{"compound": "orthorhombic Zn2TaN3", "space_group": "#36", "system": "anion: N", "method": "DFT-r2SCAN", "hydrolysis reaction energy ΔE for NH3 generation [eV per H₂O]": -1.02}
{"compound": "rhombohedral Sc2(CN2)3", "space_group": "#167", "system": "anion: N", "method": "DFT-r2SCAN", "hydrolysis reaction energy ΔE for NH3 generation [eV per H₂O]": -1.68}
{"compound": "pyrite-type SiN2", "system": "anion: N", "method": "DFT-r2SCAN", "hydrolysis reaction energy ΔE for NH3 generation [eV per H₂O]": -1.23}
{"compound": "SrAlSiN3", "space_group": "P21", "system": "anion: N", "method": "DFT-r2SCAN", "hydrolysis reaction energy ΔE for NH3 generation [eV per H₂O]": -1.82}
{"compound": "tetragonal Ti4N5", "space_group": "#87", "system": "anion: N", "method": "DFT-r2SCAN", "hydrolysis reaction energy ΔE for NH3 generation [eV per H₂O]": -0.96}
{"compound": "B1 ScN", "system": "anion: N", "method": "DFT-r2SCAN", "hydrolysis reaction energy ΔE for NH3 generation [eV per H₂O]": -1.51}
{"compound": "trigonal Li2HfN2", "space_group": "#164", "system": "anion: N", "method": "DFT-r2SCAN", "hydrolysis reaction energy ΔE for NH3 generation [eV per H₂O]": -2.23}
{"compound": "tetragonal MgHfN2", "space_group": "#141", "system": "anion: N", "method": "DFT-r2SCAN", "hydrolysis reaction energy ΔE for NH3 generation [eV per H₂O]": -1.59}